Calculations on a Fe atom occupying an In lattice site in bixbyite In2O3 (charge +1, spin 2, on the In site with 6 O at a mean 2.19 Å, about C2 symmetry, nucleus: In with 6 O at 2.12 to 2.39 Å, 3.85 Å from the atom with the most spin, mean of 2 alike) with r²SCAN on HSE06 geometries (remark: the isotropic part lacks core polarization) yield an isotropic part of the ¹¹⁵In hyperfine interaction of 4.50 MHz and an axial component of the ¹¹⁵In hyperfine tensor, (A∥ − a_iso)/2 of 0.75 MHz. Calculations on a complex of an O interstitial and a Sn atom occupying a Ga lattice site in InGaZnO4 [P2/m] (Ga and Zn ordered in rows, charge 0, spin 1/2, about C1 symmetry, nucleus: In with 7 O at 2.17 to 2.38 Å, 2.38 Å from the atom with the most spin) with r²SCAN on HSE06 geometries (remark: this charge is never the stable one; the isotropic part lacks core polarization) yield an isotropic part of the ¹¹⁵In hyperfine interaction of -79.7 MHz and an axial component of the ¹¹⁵In hyperfine tensor, (A∥ − a_iso)/2 of -1.79 MHz.